Calculations on perovskite SrTiO3 with 1 Pb for Sr in 8 formula units (stress-free) with HSE06 on r2SCAN+rVV10 geometries (remark: not checked against measurements) yield an energy relative to 0.875 perovskite SrTiO3 + 0.125 perovskite PbTiO3 of 17.8 meV per formula unit.